DFT results

tetragonal ZrV2Ru3 (P4/mmm) by HSE (remark: doubtful: it includes the strain energy of another functional's geometry) -> E_form -0.51 eV/atom